Simulation summary

Compound	Case	Functional	Remark	Log10 of the reaction probability per collision from the gas (300 °C, if the layer doesn't block it)
HCOOH* → HCO* + OH* over Ru(10-15) precovered with acetylacetonate at 1.8 nm⁻²	1.69 nm² cell, acac: acetylacetonate	harmonic transition-state theory on optB88-vdW//rev-vdW-DF2	the same calculation in rev-vdW-DF2 missed its lab check on clean surfaces' barriers; any barrier to entering the layer is left out	0.0
reaction Rh(C2H4)2(Cp)* → Rh(C2H4)2* + (Cp)* on Rh(111) precovered with 5.1 O per nm²	1.57 nm² cell	harmonic transition-state theory on optB88-vdW//rev-vdW-DF2	the same calculation in rev-vdW-DF2 missed its lab check on clean surfaces' barriers; any barrier to entering the layer is left out; only an estimate, as no saddle converged; may be too fast, as any rise to the separated fragments isn't counted	-1.1
the reaction CH3CH2I* → C2H5* + I* on Ir(111) precovered with 1.9 hfac per nm²	1.61 nm² cell, hfac: hexafluoroacetylacetonate	harmonic transition-state theory on optB88-vdW//rev-vdW-DF2	the same calculation in rev-vdW-DF2 missed its lab check on clean surfaces' barriers; any barrier to entering the layer is left out; further bonds break past the saddle	0.0
the reaction CH3OH* → CH3O* + H* on Mo(110) precovered with 6.2 I per nm²	1.12 nm² cell	harmonic transition-state theory on rev-vdW-DF2	this method missed its lab check on clean surfaces' barriers; any barrier to entering the layer is left out	-1.2